Computed values

DFT-r2SCAN predicts that TiVN2 [P4/mmm] (remark: doubtful: a missing or small moment may come from starting with too little spin, or none) has an energy of mixing from TiN and VN in the Fm-3m structure of 5.707 meV/atom.